When thallium(I) tricyanomethanide in R-3c is calculated with DFT (r2SCAN), the formation energy is 0.38 eV per atom. When SrBe$_2$As$_2$ in P-3m1 is calculated with r2SCAN, of the electrons alone, at long wavelengths, the birefringence is 0.120 and the refractive index is 3.018. When TiSi$_2$O$_6$ in P4$_3$2$_1$2 is calculated with r2SCAN+rVV10, the net magnetic moment is 0.00 μB per atom. When LiYTe$_2$ in R-3m is calculated with r2SCAN+rVV10, the formation energy is -1.53 eV per atom. When BaSr$_2$Br$_5$Cl in Amm2 is calculated with DFT (r2SCAN), the density is 4.51 g/cm³, the energy above competing phases is 19 meV/atom and the cohesive energy is 4.03 eV/atom. We ran r2SCAN+rVV10 on K$_3$Re$_2$P$_4$ in Cm and found that its density is 3.97 g/cm³, its energy above competing phases is 31 meV/atom, its cohesive energy is 4.11 eV/atom and its states at Fermi level is 0.10 per eV per atom. We ran hybrid DFT (HSE06) on MnGeP2 in I-42d and found that its calculated least direct gap is 2.34 eV. When W(PO$_4$)N in Cmc2$_1$ is calculated with DFT (PBEsol), the formation energy is -1.84 eV per atom. When Pt3CdGa2 in P4/mmm is calculated with DFT (r2SCAN), the formation energy is -0.51 eV per atom. We ran r2SCAN+rVV10 on CsRbPtC$_2$ in P3m1 and found that its density is 5.34 g/cm³, its energy above competing phases is 7 meV/atom and its cohesive energy is 4.76 eV/atom. When CaCu2HgCl6 in R-3 (temperature: 300) is calculated with PET-OMAD, anharmonic (SCPH) (on a structure that the potential relaxed and DFT didn't), the lowest static frequency in the superlattice at 300 K by SCPH in a learned potential is 20 cm⁻¹, the static frequency of the softest mode that doubles the cell at 300 K by SCPH in a learned potential is 26 cm⁻¹, the static frequency of the lowest optical mode at Γ, if it's polar, at 300 K by SCPH in a learned potential is 38 cm⁻¹, the anharmonicity σ at 300 K by SCPH in a learned potential is 0.42, the vibrational free energy at 300 K by SCPH in a learned potential is -48.2 meV per atom and the temperature from which it is stable by SCPH in a learned potential is 0.0 K. We ran phonons alone in PBEsol, at 300 K on C15 YRh$_2$ and found that its mean free path of electrons at 300 K is 6.8 nm.